DFT results

Crystal; System; Functional; Remark; Result
Si₄O₅N₂-on-silicon system with (001) substrate orientation; "N atom (bonded to 1 H at 1.03 Å and 3 Si at 1.78 to 1.84 Å; bonded to the added H; 4.0 Å into the amorphous Si4O5N2 from the interface) at interstitial H (charge +1; 4.9 Å into the amorphous Si4O5N2 from the interface) in a stack"; PBEsol ΔSCF on HSE06 geometries; "atoms' shifts narrowly missed their lab check; one small model of the interface"; "core-level N 1s binding-energy shift (relative to the same atom without the defect) 3.04 eV; initial-state part of the N 1s shift (relative to the same atom without the defect) 2.93 eV; final-state (screening) part of the N 1s shift (relative to the same atom without the defect) 0.11 eV"
gas-phase reaction TeMe(OiPr) → TeMe + OiPr; -; ωB97M-V//PBE0-D3(BJ); "not checked against measurements; spin-orbit coupling is treated only roughly"; "bond dissociation enthalpy at 298 K 211.6 kJ/mol; Gibbs energy of reaction at 298 K and 1 bar 163 kJ/mol; Gibbs energy of reaction at 500 K and 1 bar 128 kJ/mol; Gibbs energy of reaction at 700 K and 1 bar 93 kJ/mol"
a-SiO₂ with OH coverage of 4.1 nm⁻²; "C atom (in C6H20AlN3; bonded to 3 H and N; C-N 1.45 Å; one of 2 alike) of reacted Al(NMe2)3 (turned into C6H20AlN3 (with H2 from the slab, on O)), at a coverage of 0.69/nm²"; r2SCAN on r2SCAN+rVV10 geometries; "one small patch, and a learned potential made the glass; the surface is metastable, as it has a lower form; other products may be lower"; "Bader charge of C (ground state) 0.34 e; Bader charge of C (with the core hole, counting its charge) -0.74 e; adsorbate's gain of Bader electrons with the core hole (which overstates the charge transfer) 0.05; range of the initial-state C 1s shifts over the like atoms (highest less lowest) 0.37 eV"
TiN(111), with a full layer of O in the places of the next N, and H on one O in three versus amorphous SiO2 with 4.1 OH per nm²; "initial uptake of tricarbonyl(trimethylenemethane)ruthenium after the inhibitor butylphosphonic acid (100 Pa; a layer with a one-molecule gap in each cell wherever it stays), precursor at 10 Pa"; transition-state theory on r2SCAN+rVV10 (no better than guessing on published processes); "this method missed its lab check on sticking probabilities; first steps on ideal surfaces, not a film's selectivity; one patch of a glass that a learned potential made; the limits are for a further step that takes 1 s or no time; the reference surface relaxed to a lower form; the slab has a lower form; this approach missed its lab check on selectivity; uptake on SiO2 may be too high; uptake on oxidised TiN is rough"; "lower limit of log10 of the uptake rate on oxidised TiN over that on SiO2 (350 °C) 1.2; upper limit of log10 of the uptake rate on oxidised TiN over that on SiO2 (350 °C) 2.8"
pseudomorphic Cu film on the bare cubic TaN(100) surface; θ = 1 ML; r2SCAN+rVV10; "depends on the slab's thickness, as the crystal is unstable; includes a change of the substrate itself; a soft, vacancy-free slab, unlike the real crystal; the slab's layers can slide, which moves energies by 0.2 eV"; "work function 4.69 eV; shortest distance from the first layer to substrate N 2.22 Å; Bader charge per atom of the first layer -0.12 e; magnitude of the top layer's Hirshfeld spin moment per atom 0.00 μB; top layer's d-band centre relative to the Fermi level -2.29 eV"
bare molybdenum(110); bis(tert-butylimido)bis(dimethylamido)molybdenum adsorbed, surface cell area 1.54 nm²; RPBE//r2SCAN+rVV10; not checked against measurements; molecular adsorption energy (negative if bound) -0.41 eV
amorphous mixed oxide of indium, gallium and zinc in the atomic proportions 4:2:3; "In atom (bonded to 5 O; 3.13 Å from the defect) at interstitial H (charge -1; as H on metal; nearest metals Zn at 1.6 Å, In at 1.9 Å, In at 2.4 Å, In at 3.1 Å and In at 3.2 Å)"; HSE06 on r2SCAN geometries; "such values missed their lab check, which had only other elements; a learned potential made the glass; usually not the lowest form at this charge; includes a lasting rearrangement of the glass"; quadrupole coupling C_Q of ¹¹⁵In 143 MHz
reaction Al(CH3)3* → Al(CH3)2* + CH3* on Al/Sc-terminated Al3Sc(111) precovered with 8.6 Cl per nm²; supercell area of 1.16 nm²; optB88-vdW//rev-vdW-DF2; the same calculation in rev-vdW-DF2 missed its lab check on clean surfaces' barriers; "activation barrier from the adsorbed reactant 1.18 eV; energy of the transition state relative to the gas-phase reactant 0.50 eV"